Calculated properties

TiBO3 [C2/c] was studied in r2SCAN+U, where its mass density equals 3.73 g/cm^3 and its signed distance to the hull of all other phases (positive above) equals -44 meV atom⁻¹.

Measurements on Li2O (Fm-3m) find a density of 2013 kg/m³ (298 K) and a cohesive energy of 275.99 kcal/mol (single crystal, 0 K). Within r2SCAN, alpha-Li₂O is found to have a mass density of 2.08 g/cm^3 and an atomization energy per atom of 3.98 eV atom⁻¹.

Within HSE06, Cu6CdAl8ThO24 [Pm-3] is found to have a computed band gap Eg of 2.72 eV.

Within r2SCANh, Ca16AuTi15O48 [P1] is found to have an E_form of -3.30 eV atom⁻¹.

As measured, GaTeI (phase not stated) has a density of 4.75 g/cm³. GaTeI [Pnnm, #58] was studied in r2SCAN+rVV10, where its mass density equals 5.18 g/cm^3, its signed distance to the hull of all other phases (positive above) equals -29 meV atom⁻¹ and its atomization energy per atom equals 2.81 eV atom⁻¹.

K₃Er₂P₃O₁₂ [C2/c, #15] was studied in r2SCAN, where its stabilisation energy of the self-trapped hole relative to the delocalised hole equals 0.99 eV and its separation between the STH level and the top of the valence band equals 2.55 eV.

the ZnNb₃ (001) surface [P4/nmm, #129] was studied in r2SCAN, where its WF equals 4.44 eV.

AlW3Te6 [Imm2] was studied in r2SCAN+rVV10, where its total magnetic moment per atom equals 0.00 μ_B/atom.

As measured, MoMnO4 (C2/m) has a formation enthalpy of -1192 kJ/mol, or -2.059 eV/atom (298 K). Within r2SCAN+U, MoMnO₄ [C2/m, #12] is found to have an E_form of -2.04 eV atom⁻¹.

Sb substituting for Te (Sb(Te)) in Te₂O₅ [P2₁, #4] was studied in the study of a defect (r2SCAN, against HSE06's band edges, with one trapped carrier's self-interaction removed), where its defect formation energy E_f (EF at midgap, most favorable chemical potentials) equals 0.66 eV.

Within PBEsol, TaTiLi₃Si₂O₁₀ [Cmme, #67] is found to have a G of 63 GPa and a tensile modulus of 159 GPa.

Sr₂GeSi [Amm2, #38] was studied in r2SCAN+rVV10, where its mean formation energy of a set of vacancies equals 1.38 eV.

Within r2SCAN+rVV10, ZrHf₃O₈ [P-1, #2] is found to have an E_form of -3.85 eV atom⁻¹.

Cr5Si [Cmmm] was studied in PBEsol, where its bulk elastic modulus equals 269 GPa.

Within r2SCAN, the Ti₄ON (310) surface [I4₁md, #109] is found to have a surface energy σ of 2.26 J/m2.

Within r2SCAN, SnInNaTeSe₆ [C2, #5] is found to have an optical dielectric constant calculated with r2SCAN of 9.01.